Simulation summary

[Hf(C9H6NO)(OH)(H2O)5]²⁺(aq), dodecahedral, singlet, ligand bound by 1 phenolic O and 1 ring N; ligand, in any protonation state: 8-hydroxyquinolinate | ωB97M-V/SMD//B3LYP-D4 with no outer waters | Wiberg bond order from Hf to the ligand's phenolic O: 0.65 | Wiberg bond order from Hf to the ligand's ring N: 0.39 | Wiberg bond order from Hf to hydroxide: 0.87 | lowest Wiberg bond order from Hf to water: 0.30 | highest Wiberg bond order from Hf to water: 0.37